Calculated properties

Compound, Space group, Functional, Remark, Energy of mixing from Ga2AsSb and In2AsSb in the P3m1 structure [meV/atom]
InGa3As2Sb2, P3m1, PET-MAD-S 1.6 (machine-learned potential), doubtful: the cell and its end members may not have kept one structure, 37.79